Computed values

crystal	symmetry	theory	remark	result
La₈PdGa₂	C2/m, no. 12	DFT (r2SCAN)	-	small-sphere absorption in water over the 400–700 nm range 16 μm²/μm³; small-sphere absorption in water over the 700–1350 nm range 4.0 μm²/μm³
Sr₅Al₅Sn	P-6m2, no. 187	DFT (r2SCAN)	-	compression modulus 39 GPa
K₃AcNp₂Se₆	C2/m, no. 12	r²SCAN+rVV10	-	μ_Np 3.76 Bohr magnetons
Sr₂MgAg₂Zn	Ibam, no. 72	DFT (r2SCAN)	-	Ag–Zn nearest-neighbor distance 2.73 Å; Mg–Ag nearest-neighbor distance 2.80 Å; Sr–Ag nearest-neighbor distance 3.28 Å
BaCaGa	P4/nmm, no. 129	DFT (r2SCAN)	-	imaginary dielectric function ε_2 (interband only) at 3 eV 8.7; imaginary dielectric function ε_2 (interband only) at 5 eV 3.3
CaLaAgFeO₆	Pc, no. 7	r²SCAN+U	-	shear modulus of elasticity 44.9 GPa; tensile modulus 117 GPa; Poisson's ratio ν 0.31; theoretical density 5.69 g/cm³; hydrostatic bulk modulus 87.8 GPa; A^U 1.4
Sr₂BN₂I	P2₁/m, no. 11	DFT (r2SCAN)	-	B–N nearest-neighbor distance 1.34 Å; Sr–N nearest-neighbor distance 2.50 Å; Sr–I nearest-neighbor distance 3.48 Å
potassium tetrachloroborate (KBCl₄)	P2₁/m, no. 11	r²SCAN+rVV10	-	a-axis hole mass m_h,a 3.1 m_0; m_h* (⊥ ab plane) 5.0 m_0; m_h* (∥ b) 12 m_0
Ba2Mg4Sn3Ge	P-4m2	DFT (r2SCAN)	-	unscreened Drude plasma energy 4.16 eV; lowest unscreened intraband plasma energy over electric-field directions 0.67 eV; lowest-energy plasmon 11.19 eV; solar absorptance of an opaque sample 49 %; T_lum (film thickness 10 nm) 25 %; width of the energy range where the principal components of Re ε differ in sign 0.96 eV
Zr₂TaC₃	Pnma, no. 62	DFT (r2SCAN)	-	shear modulus of elasticity 201 GPa; tensile modulus 481 GPa; Poisson's ratio ν 0.20; theoretical density 8.97 g/cm³; hydrostatic bulk modulus 265 GPa; A^U 0.03
HoZnSn2	P4/nmm	DFT (r2SCAN)	-	ħω_p 5.29 eV; rms Fermi velocity ⟨v_F²⟩^(1/2) 8.17 ×10⁵ m/s; bulk resistivity × electron mean free path 15.3 ×10⁻¹⁶ Ω m²; minimum unscreened plasma frequency 4.04 eV; maximum plasma frequency 5.82 eV; ρλ product along the best axis 13.1 ×10⁻¹⁶ Ω m²
La₃BiO₃	C2/m, no. 12	DFT (r2SCAN)	-	computed direct band gap deformation potential ∂E_g,dir/∂ln V -1.20 eV; hydrostatic bulk modulus 81.4 GPa
In₃Se	Cmmm, no. 65	r²SCAN+rVV10	-	width of the energy range where the principal components of Re ε differ in sign 0.00 eV; mean imaginary part of the interband dielectric function from 800 to 2500 nm 29
C₁₀H₂₀CaN₂O₈S₂	P-1, no. 2	r²SCAN+rVV10 shifted to the HSE06 gap	-	long-wavelength limit of the optical refractive index n_∞ 1.60; clamped-ion dielectric permittivity ε(∞) 2.57; real refractive index (589 nm) 1.62; optical birefringence (λ → ∞) 0.085; Δn(589 nm) 0.092; constringence 63
Ti₄ZnC₂	Cmcm, no. 63	DFT (r2SCAN)	-	DOS(E_F) 0.47 per eV per atom
La₂ON	R-3m, no. 166	DFT (r2SCAN)	metallic, and in good metals electrons carry most of the heat	K/μ 1.96; longitudinal sound velocity v_L 5.56 km s⁻¹; v_t 3.07 km s⁻¹; average speed of sound 3.42 km s⁻¹; Debye temp. 390 K; minimum phonon thermal conductivity 0.95 W/m·K